First-principles data

## Ru2Al3 [I4/mmm], C migration by the interstitial mechanism
PBEsol on rescaled r2SCAN geometries results
remark: not checked against measurements
migration barrier for 3D diffusion without ZPE correction: 1.96 eV
migration energy E_m for three-dimensional diffusion including r2SCAN ZPE: 1.92 eV

## elementary step Al(CH3)2* → Al(CH3)* + CH3* on the Al-terminated D0₂₃-ZrAl3(110) slab
harmonic transition-state theory on rev-vdW-DF2 results
remark: this method missed its lab check on barriers
log10 k_fwd (s⁻¹) at 200 °C: 12.6
log10 k_fwd (s⁻¹) at 300 °C: 12.7
log10 k_fwd (s⁻¹) at 400 °C: 12.7
log10 of the reverse rate constant in s⁻¹ at 300 °C, per site at unit coverages: 10.9

## alpha-Al2O3 [R-3c], S on O's site
DD-RSH-CAM results
remark: the carriers may be the host's own; a charge may not be stable; a further charge may be stable
upper limit of the stable charge-state range: 6 e

## clean anatase-TiO2(101) slab, O atom (bonded to C, and to Ti of the surface; accepting an H bond from O) of intact adsorbed acetylacetone (enol), surface coverage 0.86 nm⁻²
HSE06 ΔSCF on r2SCAN+rVV10 geometries results
O 1s binding energy (referenced to the vacuum level of the adsorbate-free surface, calibrated to one measured line): 537.74 eV
O 1s core-level shift with respect to the substrate line: 2.09 eV